With r²SCAN, we obtain for BaCs4P6O18 (space group P31c) an electron occupation of the 2p subshell per oxygen atom of 5.0 and an occupied O 2p band centre relative to the VBM of -2.40 eV.
Calculations on ZnK2RbH5 (space group I4/mcm) with r²SCAN yield an electron occupation of the 1s subshell per hydrogen atom of 1.6 and an occupied H 1s band centre relative to the VBM of -1.62 eV.